Calculated properties

InP (indium(III) phosphide) (F-43m, no. 216), (100) biaxial tension, equal in-plane strains, zero out-of-plane normal stress by r²SCAN → distance between the In-P neighbours that the load stretches most (at 22% biaxial strain) 2.746 Å, distance between the In-P neighbours that the load stretches most (at 23% biaxial strain) 2.752 Å, distance between the In-P neighbours that the load stretches most (at 24% biaxial strain) 2.707 Å